Calculated properties

When dual cation-doped m-Hf0.5Zr0.5O2 (P21/c) with Al on 12.5% and Ce on 6.25% of cation sites and charge-compensating vacancies on 3.12% of O sites (stress-free, Hf13Zr13Al4Ce2O62 SQS supercell, one configuration) is calculated with HSE06, the direction-averaged clamped-strain static permittivity is 19.0, the lowest eigenvalue of the clamped static dielectric tensor is 16.6, the intermediate principal static dielectric constant (strain-clamped) is 19.1 and the maximum principal value of the clamped static dielectric tensor (constant strain) is 21.4.
When Pca2₁ HfO2 with 6.25% Sc on cation sites, compensated by vacancies on 1.56% of O sites ((001) film, in-plane biaxial strain +2%, a single quasi-random Hf30Sc2O63 configuration) is calculated with PBEsol (remark: not checked against measurements), the direction-averaged clamped-strain static permittivity is 24.6, the low-frequency dielectric constant along the growth direction at constant strain is 24.6, the mean optical dielectric constant is 5.09, the static relative permittivity εr along the long axis a at constant strain is 21.3, the κ along b (static, fixed strain) is 27.7 and the static dielectric tensor component ε33 at fixed strain, with 3 along the polar axis c is 24.6.